DFT results

Task: estimate the HSE06 hybrid DFT result for F6 Na2 Sn1 [P-31m].
Answer: theoretical minimum direct band gap 7.714 eV

Q: What does HSE06 hybrid DFT give for UNi2P2 [P4/nmm] (remark: doubtful)?
A: The volume per atom is 14 A^3/atom.

Task: estimate the WC result for Ag1 K5 O2 Po1 [P4/mmm].
Answer: directionally averaged hole effective mass (harmonic mean) 1.382 m0, G_Hill 11.61 GPa, Young's modulus (Voigt–Reuss–Hill average) 30.27 GPa, C11 46.13 GPa and C12 10.58 GPa

Q: What does rev-vdW-DF2 give for Pd2SnS6 [C2/m] (on the lattice of Pd2GeS6)?
A: The photon energy at which the absorption coefficient reaches 10 μm⁻¹ is 1.243 eV, the R at 589 nm is 52.86 %, the 589 nm refractive index is 3.784, the imaginary part of the refractive index at 589 nm is 3.037, the 193 nm refractive index is 2.171 and the imaginary part of the refractive index at 193 nm is 1.447.